First-principles data

r2SCAN on r2SCAN+rVV10 geometries gives a surface Hf atom (bonded to 7 O and H; 2.0 Å below the adsorbate-free surface's top heavy atom) beside intact adsorbed SiH3(NEt2) on hydroxylated monoclinic HfO2(-111), with 2.3 terminal OH and 2.3 bridging OH per nm² (coverage 0.76 per nm²) a Bader charge of Hf (ground state) of 2.61 e and a Bader charge of Hf (with the core hole, counting its charge) of 2.72 e.